compound & system & functional & remark & mean bond distance between the lanthanum atom and its first neighbours [Å] & smallest first-neighbour distance around lanthanum [Å] & longest La nearest-neighbor bond length [Å] & La displacement from the substitutional site [Å] & average bond length of the replaced host atom before doping [Å] \\
\hline
InGaZnO$_4$ (space group R3m) with 6.25% La substitution on the In sublattice (7.7×10²⁰ cm⁻³) & Ga and Zn segregated into different layers, q = 0 dopants in a periodic supercell, cell fixed at the host r2SCAN lattice, dopant site 3m & r2SCAN & not checked against measurements & 2.386 & 2.383 & 2.389 & 0.02 & 2.188 \\